Simulation summary

Compound	Space group	Theory	V/N [Å3/atom]
CdInBiTe	P2/m	r2SCAN+rVV10	35
praseodymium zirconium chloride PrZrCl7	Pc	r2SCAN+rVV10	28
CdCr2SeS3	Imm2	HSE06 hybrid DFT	20
hafnium zinc phosphide HfZnP	Pnma	r2SCAN+rVV10	16
cobalt nickel carbide Co3Ni3C	P-3m1	r2SCAN meta-GGA	11
CuMnOSe	Pmmn	r2SCAN+rVV10	15
MnInAl2	P4/nmm	r2SCAN meta-GGA	17
SrGa5Sb3	P-43m	r2SCAN+rVV10	28
YMgFeCoGe2	P-4m2	r2SCAN meta-GGA	18
actinium arsenide AcAs	Pm-3m	r2SCAN+rVV10	29
niobium copper boride Nb5CuB3	P3m1	r2SCAN meta-GGA	14
gallium ruthenium oxide Ga2RuO5	C2/c	r2SCAN meta-GGA	10